Simulation summary

Ac3Al2MoO9 [P-3m1] by r2SCAN+U => density-of-states mass of conduction electrons 0.72 m0, electron effective density of states (Nc) at 300 K 1.5e+19 per cm³, energy separation to the next conduction band of the same spin 0.00 eV, valence-band hole effective mass 3.4 m0, DOS effective mass m*_DOS (holes) 8.8 m0, effective density of states in the valence band at 300 K 6.5e+20 per cm³
Sr2TiMoO6 [C2/m] by r2SCAN+U => density-of-states mass of conduction electrons 0.98 m0, electron effective density of states (Nc) at 300 K 2.4e+19 per cm³, energy separation to the next conduction band of the same spin 0.53 eV, valence-band hole effective mass 4.8 m0, DOS effective mass m*_DOS (holes) 15 m0, effective density of states in the valence band at 300 K 1.4e+21 per cm³
CoAsP [P21] by r2SCAN meta-GGA => density-of-states mass of conduction electrons 2.8 m0, electron effective density of states (Nc) at 300 K 1.2e+20 per cm³, energy difference between the first and second conduction bands 0.00 eV, valence-band hole effective mass 0.63 m0, DOS effective mass m*_DOS (holes) 1.6 m0, effective density of states in the valence band at 300 K 4.9e+19 per cm³
Pu2Cl2F3 [C2/m] by r2SCAN meta-GGA => density-of-states mass of conduction electrons 21 m0, electron effective density of states (Nc) at 300 K 2.5e+21 per cm³, energy separation to the next conduction band of the same spin 0.00 eV, valence-band hole effective mass 21 m0, DOS effective mass m*_DOS (holes) 18 m0, effective density of states in the valence band at 300 K 2e+21 per cm³
Ba4IrO6 [R-3c] by r2SCAN meta-GGA => density-of-states mass of conduction electrons 21 m0, electron effective density of states (Nc) at 300 K 2.5e+21 per cm³, energy separation to the next conduction band of the same spin 0.00 eV, valence-band hole effective mass 4.8 m0, DOS effective mass m*_DOS (holes) 5.1 m0, effective density of states in the valence band at 300 K 2.9e+20 per cm³
Li2VF5·H2O [P-1] by r2SCAN+U => density-of-states mass of conduction electrons 36 m0, electron effective density of states (Nc) at 300 K 5.3e+21 per cm³, energy separation to the next conduction band of the same spin 0.00 eV, absolute energy difference between the majority- and minority-spin conduction band edges 1.25 eV, valence-band hole effective mass 38 m0, DOS effective mass m*_DOS (holes) 13 m0
KNpTe2 [R-3m] by r2SCAN+rVV10 => density-of-states mass of conduction electrons 0.72 m0, electron effective density of states (Nc) at 300 K 1.5e+19 per cm³, energy separation to the next conduction band of the same spin 0.37 eV, absolute energy difference between the majority- and minority-spin conduction band edges 0.50 eV, valence-band hole effective mass 0.67 m0, DOS effective mass m*_DOS (holes) 0.53 m0
MgNi(OH)2Cl2 [P3m1] by r2SCAN+U+rVV10 => density-of-states mass of conduction electrons 5.2 m0, electron effective density of states (Nc) at 300 K 3e+20 per cm³, energy separation to the next conduction band of the same spin 0.40 eV, absolute energy difference between the majority- and minority-spin conduction band edges 1.27 eV, valence-band hole effective mass 2.5 m0, DOS effective mass m*_DOS (holes) 3.3 m0
C13H12O2S2 [P-1] by r2SCAN+rVV10 => density-of-states mass of conduction electrons 10 m0, electron effective density of states (Nc) at 300 K 7.9e+20 per cm³, energy difference between the first and second conduction bands 0.01 eV, valence-band hole effective mass 4.3 m0, DOS effective mass m*_DOS (holes) 5.1 m0, effective density of states in the valence band at 300 K 2.9e+20 per cm³
FrScS2 [R-3m] by r2SCAN+rVV10 => density-of-states mass of conduction electrons 1.3 m0, electron effective density of states (Nc) at 300 K 3.7e+19 per cm³, energy difference between the first and second conduction bands 1.57 eV, valence-band hole effective mass 0.91 m0, DOS effective mass m*_DOS (holes) 1.3 m0, effective density of states in the valence band at 300 K 3.6e+19 per cm³
BaZnGeO4 [P63] by r2SCAN meta-GGA => density-of-states mass of conduction electrons 0.39 m0, electron effective density of states (Nc) at 300 K 6.2e+18 per cm³, energy difference between the first and second conduction bands 1.81 eV, valence-band hole effective mass 9.2 m0, DOS effective mass m*_DOS (holes) 8.5 m0, effective density of states in the valence band at 300 K 6.2e+20 per cm³
K2(AsF6)F2 [C2/m] by r2SCAN meta-GGA => density-of-states mass of conduction electrons 22 m0, electron effective density of states (Nc) at 300 K 2.6e+21 per cm³, energy separation to the next conduction band of the same spin 2.95 eV, absolute energy difference between the majority- and minority-spin conduction band edges 2.98 eV, DOS effective mass m*_DOS (holes) 25 m0, effective density of states in the valence band at 300 K 3.2e+21 per cm³